Formula	Space group	System	Method	Result
tetragonal BeHg4Se5	I-4	-	DFT-PBEsol	formation energy from the elements -0.3 eV/atom
tetragonal Ru2NiCuAl2	P4mm	[100] axis strained uniaxially by +1%	DFT (r2SCAN)	density of states N(E) averaged over approximately EF ± 0.4 eV 0.819 states/eV per atom; E_strained − E_unstrained 0.499 meV per atom; uniaxial stress (+ tensile, − compressive) 1.407 GPa
C2H6N10O2	P-1	at 4 GPa	r2SCAN+D3(BJ)	lowest ω_opt(Γ) (< 0 if imaginary) 68.63 cm-1
tetragonal VCu2Ge	I4/mmm	-	PET-OMat-S (machine-learned potential)	bulk modulus B0 113 GPa